Simulation summary

Formula	Functional	Energy of the triplet relative to the broken-symmetry singlet [kJ/mol]
gaseous NiCp(NO)	ωB97M(2)//PBE0-D3(BJ)	145.4